Within PBE+D3(BJ), B3 AlAs ((001) biaxial strain, ε = -0.75%) is found to have an energy relative to the unstrained cell of 0.899 meV/atom and a mean in-plane stress, positive in tension of -0.835 GPa.
InBN2 in P-4m2 ((001) plane strained biaxially by +1%, remaining dimensions unchanged) was studied in DFT-PBEsol, where its energy relative to the unstrained cell equals 2.570 meV/atom and its mean in-plane stress, positive in tension equals 4.494 GPa.